First-principles data

Crystal & Space group & Functional & ΔE from this crystal to the lowest-energy alternative found by structure search (both optimized with a machine-learned interatomic potential) [meV/atom] \\
\hline
La6InGa & P4/mmm & a learned potential & -2 \\